Computed values

Calculations on YPt2B2 in C2/c with r2SCAN yield a mean Bader basin volume (Y) of 14.5 Å³, a mean Bader basin volume (Pt) of 20.9 Å³ and a mean Bader basin volume (B) of 8.0 Å³.
With r2SCAN+U, we obtain for Ni2MgO4 in #141 a mean Bader charge (Mg) of 1.75 e, a mean Bader charge (Ni) of 1.47 e and a mean Bader charge (O) of -1.17 e.
With r2SCAN, we obtain for Pb3Zr2TiO9 in Cm a mean Bader basin volume (Pb) of 21.1 Å³, a mean Bader basin volume (Zr) of 10.0 Å³, a mean Bader basin volume (Ti) of 7.3 Å³ and a mean Bader basin volume (O) of 13.5 Å³.
Calculations on C20H15BrO3S in #4 with r2SCAN with spin–orbit coupling yield a valence spin splitting of 0.00 meV and a conduction spin splitting of 0.00 meV.
With r2SCAN, we obtain for Ir5NbMg2B2 in #127 a field gradient Vzz (Mg) of -0.19 ×10²¹ V/m², a field gradient's asymmetry (Mg) of 0.81, a quadrupole coupling size (Mg) of 0.924 MHz, a highest NQR line (Mg) of 0.252 MHz, a field gradient Vzz (Nb) of -4.65 ×10²¹ V/m² and a field gradient's asymmetry (Nb) of 0.00.
Calculations on Ti3CrMg2S8 in #166 with r2SCAN yield a field gradient Vzz (Mg) of 0.17 ×10²¹ V/m², a field gradient's asymmetry (Mg) of 0.00, a quadrupole coupling size (Mg) of 0.818 MHz, a highest NQR line (Mg) of 0.245 MHz, a field gradient Vzz (Cr) of -0.80 ×10²¹ V/m² and a field gradient's asymmetry (Cr) of 0.00.
Calculations on Ta2W2Ru in I4/mmm with r2SCAN yield a bulk modulus of 279 GPa.
Calculations on Ca3Na2I8 in #12 with r2SCAN+rVV10 yield an energy above hull of 27 meV/atom, a cohesive energy of 3.29 eV/atom, a density of 3.86 g/cm³ and a formation energy with spin-orbit coupling of -1.688 eV/atom.
With r2SCAN, we obtain for Pd8Sb2Te in #12 a nearest neighbours (Pd–Sb) of 2.62 Å and a nearest neighbours (Pd–Te) of 2.67 Å.
Calculations on beta-bismuth tetratitanate with r2SCAN with spin–orbit coupling yield a valence spin splitting of 0.00 meV, a valence spin splitting coefficient α of 0.00 eV Å, a conduction spin splitting of 0.00 meV and a conduction spin splitting coefficient α of 0.00 eV Å.
With r2SCAN, we obtain for Y3Zn2In3 in Cmcm a resistivity times mean free path along worst axis of 49.7 ×10⁻¹⁶ Ω m² and a spin polarisation of current of -1 %.
With r2SCAN+rVV10, we obtain for BaPtAuSb2 in P21/m a mean interband ε2 from 800 to 2500 nm of 27.
With HSE06, we obtain for TiAl2Ca3O8 in #4 a theoretical band gap of 4.79 eV.
With r2SCAN+rVV10, we obtain for AlInZnSe4 in #82 an electron density of states mass of 0.19 m_e, an effective density of conduction states at 300 K of 2.1e+18 per cm³, a distance to the next conduction band of 1.06 eV, a hole mass of 0.74 m_e, a hole density of states mass of 2.0 m_e and an effective density of valence states at 300 K of 7.3e+19 per cm³.
Calculations on YTi(PO4)2 in C2 with HSE06 yield a theoretical least direct gap of 3.46 eV.
With r2SCAN, we obtain for In2ZnCo3 in #123 a colour CIELAB (L*) of 76, a colour CIELAB (a*) of -1, a colour CIELAB (b*) of 4 and a colour CIELAB (C*) of 4.